Simulation summary

compound  space group  system  functional  remark  result
Sn₃Si₄C₃Ge₄  R3m, no. 160  at 6 GPa  r2SCAN+rVV10  -  electronic DOS in a window of about ±0.4 eV centered on the Fermi energy 0.276 states/eV per atom
rutile VO2  P42/mnm  started as P21/c  MS2  -  electronic DOS in a window of about ±0.4 eV centered on the Fermi energy 0.369 states/eV per atom; spin polarisation in the vicinity of the Fermi level 99.44 %; largest on-site spin moment 1.108 μ_B
CoNi₃Si₈  P4/mmm, no. 123  -  TPSS  -  electronic DOS in a window of about ±0.4 eV centered on the Fermi energy 0.197 states/eV per atom
Hf₃NbO₈  P4̄m2, no. 115  (001) biaxial strain, ε = +2%  r2SCAN  doubtful: the average over energy may be far from the value at the Fermi level itself, and can even change the other way  electronic DOS in a window of about ±0.4 eV centered on the Fermi energy 0.251 states/eV per atom
CsRbW₄O₁₂  F4̄3m, no. 216  -  LDA  -  electronic DOS in a window of about ±0.4 eV centered on the Fermi energy 0.503 states/eV per atom
Ag2InGaTe4  Ama2  +2% biaxial strain in the (001) plane, other dimensions held  PBE  -  electronic DOS in a window of about ±0.4 eV centered on the Fermi energy 0.214 states/eV per atom; E(ε) − E(0) 6.145 meV per atom; direction-averaged in-plane stress σ_ip (positive for tension) 1.419 GPa
ZrTi₆N₇  C2/m, no. 12  (001) biaxial strain, ε = +1.6%  optB88-vdW  -  electronic DOS in a window of about ±0.4 eV centered on the Fermi energy 0.436 states/eV per atom
ZrV5CN5  P3m1  -1% biaxial strain in the (0001) plane  PBEsol  -  electronic DOS in a window of about ±0.4 eV centered on the Fermi energy 0.439 states/eV per atom; E(ε) − E(0) 3.886 meV per atom; direction-averaged in-plane stress σ_ip (positive for tension) -6.858 GPa
Sn3V2S2Se8  P3m1  -  PBE  -  electronic DOS in a window of about ±0.4 eV centered on the Fermi energy 0.414 states/eV per atom; spin polarisation in the vicinity of the Fermi level 70.68 %; largest on-site spin moment 1.695 μ_B
HfTaSi4  Pmma  on the lattice of TiTaSi4  LDA  -  electronic DOS in a window of about ±0.4 eV centered on the Fermi energy 0.350 states/eV per atom
Ti₆Ni₇Ga₁₆  Fm3̄m, no. 225  -  LAK  -  electronic DOS in a window of about ±0.4 eV centered on the Fermi energy 0.370 states/eV per atom
ordered Ba₀.₇₅Sr₀.₂₅Si₂  Cmmm, no. 65  +1.6% (001) biaxial strain, out-of-plane dimension fixed  PBEsol  -  electronic DOS in a window of about ±0.4 eV centered on the Fermi energy 0.523 states/eV per atom; E(ε) − E(0) 4.409 meV per atom; direction-averaged in-plane stress σ_ip (positive for tension) 1.722 GPa